CuInCl4 (C2/m) was studied in DFT (LDA) (remark: without LO-TO splitting), where its highest phonon wavenumber at q = 0 (without LO–TO splitting) equals 299 cm⁻¹.

TiH2 (titanium dihydride) (I4/mmm) (same cell size and shape as ZrH2) was studied in DFT-PBEsol, where its calculated bandgap energy equals 0.00 eV. In experiments on unstrained TiH2 (phase not stated), the band gap is 0 eV (a metal, no gap).

Within DFT-PBE, LaLuAl2O6 (Pmma) (-3.6% biaxial strain in the (010) plane) is found to have an avg. in-plane stress (+ = tension) of -17.46 GPa.

FeNiO2 (C2/m) (uniaxial strain ∥ [010]: -2.25%) was studied in CHGNet 0.3.0 (machine-learned potential) (remark: doubtful: it relaxed to a cell whose proportions differ from the given one's by over 8%), where its energy relative to the unstrained structure equals 1.705 meV per atom and its σ_uniaxial (tensile > 0) equals -2.436 GPa.

Within PET-OMat-S (machine-learned potential), In4BP3Sb2 (R3m) is found to have a lowest optical phonon frequency at Γ (imaginary shown as negative) of 23.68 cm⁻¹.

Within PET-MAD-S 1.6 (machine-learned potential), Si4GeSn3 (R3m) (+1.6% (0001) biaxial strain) is found to have an atomic volume of 26.2 A^3/atom.

Within LAK, K3MoF6 (potassium hexafluoromolybdate(III)) (Fm-3m) is found to have a calculated bandgap energy of 2.14 eV.

h-BN (P63/mmc) (+1.6% uniaxial strain along [11-20], other dimensions held) was studied in PW91, where its calculated bandgap energy equals 3.44 eV. As measured, unstrained BN (hexagonal (h-BN), P63/mmc) has a band gap of 5.8 eV (reflection).